compound; space group; system; theory; remark; result
rhombohedral ZnInGaO4; #160; Au at the In position; hybrid DFT (HSE06); -; "nearest-neighbour Au–O distance, charge state -1 2.20 angstrom; magnitude of the Au displacement from its lattice site for defect charge -1 0.05 angstrom"
electron-impact cracking of CHBrI2 gas to CBrI2⁺ + H + 2e⁻; -; -; CCSD(T)//ωB97X-D3(BJ); -; 0 K thermochemical limit for the reaction 11.46 eV
O vacancy near the amorphous Al2O3/amorphous InGaZn4O7 interface; -; in the amorphous Al2O3, 0.1 Å away from interface 1; TASK; "one site in one model; a metastable level in HSE06; the same calculation in HSE06 missed its lab check"; +1/0 CTL referenced to the VBM of amorphous InGaZn4O7 1.46 eV
O2 on Rh(111) with 6.0 preadsorbed O atoms per nm²; -; 1.01 nm² of surface per periodic cell; rev-vdW-DF2; "this method missed its lab check on clean surfaces; an adsorbed state may be short-lived"; ΔΔE_ads vs. clean surface (positive = weaker binding) 0.35 eV
hexagonal ZrB2; #191; neutral vacant Zr site, μ_Zr taken from the elemental phase; RPBE on rescaled r²SCAN geometries; not checked against measurements; formation energy E_f 5.00 eV
Ni(CH2CHCH2)2* → Ni(CH2CHCH2)(CH2CHCH)* + H* on Ni/Si-terminated NiSi(111); -; -; rev-vdW-DF2; -; "C-H bond length in the transition state (breaking bond) 1.66 angstrom; magnitude of the imaginary frequency at the transition state in the rigid-slab approximation 795 1/cm; q_Bader(ads) at the TS -1.56 e; ΔZPE‡ (forward) -0.20 eV"
an isolated pair of neutral Sc and As atoms; -; lowest electronic state found, the interaction energy over the bare nuclei's repulsion; scalar-relativistic r²SCAN; not checked against measurements; "screening function at r = 2 Å -0.000384; screening function at r = 2.2 Å -0.000606"
dissociation of adsorbed AlCl4 into AlCl3* and Cl* on Al-terminated RuAl(100); -; -; optB88-vdW//rev-vdW-DF2; this method puts whole depositions too far uphill; energy of reaction with all species adsorbed separately 0.00 eV
Pt adatom on free-standing bicrystalline graphene with a pentagon-heptagon tilt boundary, θ = 21.8°; -; at the site where it adsorbs; r²SCAN+rVV10; -; "Bader charge on the Pt atom 0.02 e; Hirshfeld magnetic moment of Pt 0.00 μB; total magnetisation 0 μB; minimum Pt–C distance 2.05 angstrom"
transition state for SiCl3(CH2CH2CH3) + Si(OH)(CH3)(OSiH3)2 → Si(CH3)(OSiH3)2(OSiCl2(CH2CH2CH3)) + HCl in the gas phase; -; "singlet path; second reactant: a molecular model of a silanol beside a methyl; surface modeled: a low-k organosilicate"; ωB97X-D3(BJ); -; "abs(ν_imag) 161 1/cm; Hirshfeld charge of the first reactant fragment -0.14 e"
SiO2 on biaxially strained Si0.75Ge0.25(001) (in-plane lattice constant of Si); -; Si dangling bond (backed by two Si and one Ge, a model of the Pb1 centre) near the interface, 1.0 Å into the Si0.75Ge0.25 from interface 1, total charge 0, reaction: Si-H + HF → Si-F + H2; DFT (r2SCAN); "one path at one site in one model; the products have a lower arrangement; not checked against measurements"; E_FS relative to isolated neutral passivated site + HF(g) -0.10 eV
pristine Mo(110); -; "reaction Mo(PhEt)2 → C16H19Mo* + H* (by C-H scission; Mo(PhEt)2 = bis(ethylbenzene)molybdenum) at a full inhibitor layer of trimethoxy(propyl)silane (bound by Si(nPr)(OMe)3 → SiC5H13O2* + CH2O* + ½ H2; 2.0 per nm²), less one molecule per cell,, A = 1.54 nm², P = 10 Pa"; transition-state theory on optB88-vdW//r²SCAN+rVV10; "not checked against measurements; from a constrained structure, not a true saddle; with estimated vibrations"; "log10 of the first-order rate constant for reaction of the adsorbed species, in s⁻¹, at 250 °C 12.7; log10 of the reverse rate constant in s⁻¹ at 250 °C 2.0; log10 of the reactive sticking coefficient at 250 °C 0.0"